Simulation summary

DFT-r2SCAN gives a Ga atom (bonded to 5 O; 4.00 Å from the defect) at interstitial H (charge -1; as a hydroxyl; nearest metals Ga at 2.4 Å, Ga at 2.4 Å, In at 2.6 Å, In at 2.7 Å and In at 2.9 Å) in InGaZnO<sub>4</sub> quenched into the amorphous state at 3 K ps⁻¹ (remark: such values missed their lab check; a learned potential made the glass; metals trap two of the electrons, and in HSE06 such forms are almost never as stable as charge +1) a quadrupole coupling C_Q of ⁷¹Ga of -19.2 MHz and a field-gradient asymmetry η of 0.52.